ωB97X-D3(BJ) predicts that the formation of Pt(SiH3)2(CH3)2(CO)2 from Pt(CH3)2(CO)2 and Si2H6 by gas-phase oxidative addition has a distance between the formerly bonded Si atoms in the product of 2.98 Å, a MBO of the cleaved Si–Si bond in the product of 0.21, a length of the new platinum–silicon bond in the reaction product of 2.36 Å, a MBO(Pt–Si) for the new bond in the product of 0.74 and a Hirshfeld charge of the platinum atom in the product of 0.30 e.
B3LYP-D4/C-PCM gives the first transition state of silicon wet etching by F⁻, modelled as aqueous cleavage of the Si-Si bond of the cluster Si(SiH3)(OH)2-SiH3 (no further explicit waters, etchant at 1 mol/L, associative path; at this point: Si-F forms) a Si–Si(leaving group) distance of 2.341 Å, an imaginary-mode frequency νi (magnitude) of 138 cm⁻¹, a silicon–fluorine separation along the forming bond of 2.345 Å and an entering group–reaction centre–leaving group angle of 74 deg.
B3LYP-D4/C-PCM predicts that the first transition structure for aqueous HF2⁻ scission of the Si-Si bond of the silicon cluster model Si(SiH3)(OH)2-SiH3 (2 further explicit waters, etchant at 1 mol/L, associative path; at this point: Si-F forms and 2 H transfers) has a Si–Si(leaving group) distance of 2.340 Å, an imaginary-mode frequency νi (magnitude) of 52 cm⁻¹, a silicon–fluorine separation along the forming bond of 2.446 Å and an entering group–reaction centre–leaving group angle of 72 deg.
B3LYP-D4/C-PCM gives the third transition state in the aqueous cleavage of the Si-Si bond of Si(OH)3-Si(SiH3)2GeH3 (a cluster model of SiGe) by HF2⁻ (3 further explicit waters, etchant at 1 mol/L, associative path; at this point: H transfer) a Si–Si(leaving group) distance of 4.696 Å and an imaginary-mode frequency νi (magnitude) of 853 cm⁻¹.
B3LYP-D4/C-PCM gives the fifth transition state in the aqueous cleavage of the Si-Si bond of SiF3-Si(SiH3)(GeH3)2 (a cluster model of SiGe) by HF2⁻ (3 further explicit waters, etchant at 1 mol/L, associative path; at this point: 2 H transfers) a Si–Si(leaving group) distance of 4.447 Å and an imaginary-mode frequency νi (magnitude) of 408 cm⁻¹.
B3LYP-D4/C-PCM predicts that the second TS in the oxidation of the Si-Si linkage of the SiH(SiH3)2-SiH3 Si cluster by H2O2 in aqueous solution (6 further explicit waters, etchant at 1 mol/L, multistep oxidation; at this point: Si-O forms, Si-Si breaks, O-O breaks and H transfer) has a Si–Si(leaving group) distance of 2.471 Å, an imaginary-mode frequency νi (magnitude) of 531 cm⁻¹, a silicon–oxygen separation along the forming bond of 2.559 Å and an entering group–reaction centre–leaving group angle of 42 deg.
B3LYP-D4/C-PCM gives the first transition state in the aqueous oxidation of the Si-Si bond of Si(OH)2-Si on an edge of a ten-atom cage cut from silicon and capped with H, as on a (100) face (a cluster model of silicon) by H2O2 with HF (3 further explicit waters, etchant at 1 mol/L, its parts already together, multistep oxidation; at this point: Si-O forms and H transfer) a Si–Si(leaving group) distance of 2.366 Å, an imaginary-mode frequency νi (magnitude) of 571 cm⁻¹, a silicon–oxygen separation along the forming bond of 2.007 Å and an entering group–reaction centre–leaving group angle of 85 deg.
B3LYP-D4/C-PCM gives the intermediate in the aqueous oxidation of the Si-Si bond of SiH2(OH)-SiH3 (a cluster model of silicon) by H2O2 with HF (3 further explicit waters, etchant at 1 mol/L, its parts already together, multistep oxidation; at this point: adduct) a Si–Si(leaving group) distance of 2.350 Å.